Calculated properties

Zn2Pd3O8(110) slab (No. 12), slab thickness = 10.0 Å
functional: hybrid DFT (HSE06)
VBM depth below vacuum: 7.44 eV

CdPbOCl2(010) slab (No. 14), slab thickness = 12.1 Å
functional: DFT (LDA)
VBM depth below vacuum: 7.30 eV